Simulation summary

* Mn4 cluster on Ti(0001), most stable of the structures adsorbed flat: DFT (PBEsol) (remark: includes a change of the slab's own moment; the program warned about an electronic state; the slab's magnetism may be an artefact; its magnetic state differs between methods) d$_{min}$(Mn-Mn) in the cluster 2.53 angstrom, nearest-neighbour distance to surface Ti 2.31 angstrom, total Hirshfeld spin moment of the cluster 11.1 Bohr magnetons, adhesion energy relative to the free cluster frozen in its supported geometry (positive = bound) 11.84 eV
* a 3-atom Mn cluster on hydroxylated monoclinic HfO2(-111), with 2.3 terminal OH and 2.3 bridging OH per nm², lowest heaped or upright form: r2SCAN+rVV10 d$_{min}$(Mn-Mn) in the cluster 2.62 angstrom, nearest-neighbour distance to surface O 2.04 angstrom, sum of the Bader charges of the cluster atoms 0.71 e, total Hirshfeld spin moment of the cluster 4.9 Bohr magnetons, adhesion energy relative to the free cluster frozen in its supported geometry (positive = bound) 2.80 eV